First-principles data

* [Co(C₃H₂O₄)(H₂O)₄]+ (solvent: water), octahedral, singlet, ligand bound by 2 carboxyl O; ligand, in any protonation state: malonate: B3LYP-D4/C-PCM with no outer waters highest harmonic vibrational frequency 3775 cm-1